First-principles data

With GGA-PBEsol, we obtain for Pd_Pt in cubic Zn7Pt (space group Fm-3m) (12.5% Pd) (remark: doubtful) a D(E) averaged from about 0.4 eV below to about 0.4 eV above EF of 0.240 states/eV per atom. With vdW-DF-cx, we obtain for Sr3Zn6Al3SiGe2 (space group C2) a D(E) averaged from about 0.4 eV below to about 0.4 eV above EF of 0.229 states/eV per atom.